{"compound": "As2In5P2Sb", "space_group": "R3m", "method": "DFT (PBEsol)", "volume per atom [Å3/atom]": 28.3}
{"compound": "MoTa5", "space_group": "P-3m1", "method": "DFT (r2SCAN)", "volume per atom [Å3/atom]": 17.6}
{"compound": "Al2FePd6", "space_group": "Fmmm", "method": "DFT (PBEsol)", "volume per atom [Å3/atom]": 14.0}
{"compound": "AgAlMo3Ru3", "space_group": "Pmm2", "method": "DFT (PBEsol)", "volume per atom [Å3/atom]": 14.7}
{"compound": "ordered CGe0.5Si0.5", "space_group": "R3m", "system": "at 8 GPa", "method": "rev-vdW-DF2", "volume per atom [Å3/atom]": 11.3}
{"compound": "FeMnPtTi", "space_group": "Pmmm", "method": "MACE-MPA-0 (machine-learned potential)", "remark": "doubtful: it relaxed to a cell whose proportions differ from the given one's by over 8%", "volume per atom [Å3/atom]": 13.9}
{"compound": "RhAgP2O8", "space_group": "C2/m", "system": "+1% biaxial strain in the (001) plane", "method": "DFT (PBEsol)", "remark": "doubtful", "volume per atom [Å3/atom]": 12.2}
{"compound": "Cu8Hg", "space_group": "I4/mmm", "method": "r2SCAN+SOC", "volume per atom [Å3/atom]": 12.5}
{"compound": "CMn6", "space_group": "P-31m", "method": "MS-PBEl", "volume per atom [Å3/atom]": 9.8}
{"compound": "B4C4LiNa3", "space_group": "P-6m2", "method": "DFT (r2SCAN)", "volume per atom [Å3/atom]": 9.1}
{"compound": "MoS4Sr", "space_group": "I41/amd", "method": "DFT (r2SCAN)", "volume per atom [Å3/atom]": 29.2}
{"compound": "TeSe", "space_group": "P1", "system": "-1% uniaxial strain along [100]", "method": "HSE06+D3", "volume per atom [Å3/atom]": 31.3}